Simulation summary

DFT-r2SCAN run on hexagonal MoSeTe [No. 186], sheet, 1 ML (remark: doubtful) finished: IP = 5.72 eV
DFT-PBEsol run on tetragonal LaRhGe3(100) surface [No. 107], film thickness 6.6 Å finished: DOS within ~0.2 eV of E_F = 0.368 states/eV per atom
DFT-PBEsol run on tetragonal ScGaAlN3(110) surface [No. 107], film thickness 6.5 Å finished: IP = 4.19 eV
DFT-PBEsol run on orthorhombic Co3B(001) surface [No. 62], film thickness 10.9 Å finished: surface formation energy = 3.06 J/m^2
DFT-PBEsol run on rhombohedral Ga2CS [No. 160], neutral S antisite on the C site, supercell size: 28 atoms, reference: pure elements finished: formation energy = -0.69 eV
Stillinger-Weber (force field) run on trigonal Hg3Zn3Te5Se [No. 157] finished: bulk modulus B_0 = 50 GPa
DFT-PBE run on monoclinic Ni4Si3Ge [No. 6] (remark: doubtful: it includes the strain energy of another functional's geometry) finished: E_form = -0.39 eV/atom
SevenNet-l3i5 (machine-learned potential) run on trigonal Cd2HgS2Se [No. 156], neutral F interstitial, supercell size: 24 atoms, reference: pure elements finished: formation energy = -1.93 eV
PBE+D3 run on monoclinic In2Ga2AlP5 [No. 8] finished: atomic volume = 22.6 A^3/atom
DFT-r2SCAN run on In5AlN6 [P3m1], C substituting for N (site 1 of 6), 1 in 18 finished: a = 3.471 Å, lattice constant c = 17.04 Å, doped-site bond distance d_avg, averaged over the 4 nearest neighbours = 2.158 Å, change in cell volume per atom = 0.414 %
rev-vdW-DF2 run on monoclinic Ge4SSeTe2 [No. 6], sheet, layer count 2 (remark: doubtful) finished: EA = 4.39 eV
DFT-PBEsol run on orthorhombic TaWO4(010) surface [No. 65], film thickness 3.6 Å (remark: doubtful) finished: DOS within ~0.2 eV of E_F = 0.451 states/eV per atom
DFT-PBE run on tetragonal LiNiO2 [No. 141], Zn-for-Li substitution, sublattice concentration 1/8 finished: a = 4.048 Å, lattice constant c = 8.344 Å, doped-site bond distance d_avg, averaged over the 4 nearest neighbours = 2.047 Å, change in cell volume per atom = 2.200 %
PET-OMAD-S (machine-learned potential) run on trigonal Pt5S3Se7 [No. 156], As-for-Se substitution (site 6 of 7), sublattice concentration 1/21 (remark: doubtful: it includes the strain energy of another functional's geometry) finished: substitutional energy = 0.29 eV
DFT-PBE run on monoclinic Pb3Cd3SeS2Te3 [No. 8] finished: E_form = -0.40 eV/atom
PBE+D3(BJ) run on monoclinic NbW3S5Se3 [No. 8], sheet, layer count 2 (remark: doubtful) finished: work function = 5.48 eV
DFT-PBE run on triclinic In6AlAs7 [No. 1], neutral As vacancy (site 5 of 7), 28 atoms/cell finished: calculated E_LUMO − E_HOMO = 0.000 eV
AM05 run on VNi2, (010) film, around 7 angstroms thick, outermost vanadium swapped out for chromium finished: work function = 4.14 eV
DFT-PBE run on orthorhombic Li2PdO2 [No. 71], N-for-O substitution, sublattice concentration 1/18 finished: calculated largest energy gap near the Fermi level = 0.550 eV, calculated E_LUMO − E_HOMO = 0.550 eV
DFT-r2SCAN run on triclinic Li9Al4 [No. 2], Hg-for-Al substitution (site 1 of 2), sublattice concentration 1/8 (remark: doubtful: it includes the strain energy of another functional's geometry) finished: substitutional energy = -0.38 eV
DFT (LDA) run on orthorhombic Ti8CN3(100) surface [No. 65], film thickness 7.0 Å finished: work function = 2.93 eV
PET-MAD-S 1.6 (machine-learned potential) run on Ga2AlSb3 [Imm2], (100) surface, 4.3 Å film finished: surface formation energy = 0.51 J/m^2
BLYP run on MgCu2-type SrAl2, neutral Al self-interstitial, Al-rich environment, 24 atoms per supercell (remark: doubtful: it includes the strain energy of another functional's geometry) finished: formation energy = 2.10 eV
MACE-MPA-0 (machine-learned potential) run on Mg2Zn2SnGe3O12 [R3] finished: atomic volume = 10.6 A^3/atom
DFT-r2SCAN run on orthorhombic TiW2HfSi4 [No. 25], Ge-for-Si substitution (next to 2 Hf, 6 Si, 1 Ti and 3 W), 12.5% Ge substitution (remark: doubtful: the cells may differ in a second way, such as a distortion that only some of them made, so their differences needn't come from the stated change) finished: DOS within ~0.4 eV of E_F = 0.475 states/eV per atom
rSCAN run on eta-Zr4Ru2N finished: calculated E_LUMO − E_HOMO = 0.000 eV
DFT-PBEsol run on trigonal Sn2Ge5Si [No. 156], ε_biaxial = -2.4%, strain plane (0001) finished: a = 4.042 Å, lattice constant c = 13.79 Å
SevenNet-l3i5 (machine-learned potential) run on tetragonal LuNi2B2C(100) surface [No. 139], film thickness 3.5 Å finished: surface formation energy = 1.79 J/m^2
DFT-PBEsol run on orthorhombic TiNiGe2(100) surface [No. 31], film thickness 3.9 Å finished: DOS within ~0.2 eV of E_F = 0.635 states/eV per atom
PW91 run on PbZnS2 [Cm], (010) surface, 3.8 Å film (remark: doubtful: the cells may differ in a second way, such as a distortion that only some of them made, so their differences needn't come from the stated change) finished: EA = 3.07 eV
DFT-r2SCAN run on greenockite (CdS), (11-20) facet, film thickness 10.3 Å finished: EA = 4.10 eV [experiment: CdS (P63mc): electron affinity 4.5 eV]
HSE06@PBE run on monoclinic GeSiN2O [No. 8] finished: calculated largest energy gap near the Fermi level = 4.926 eV, calculated E_LUMO − E_HOMO = 4.926 eV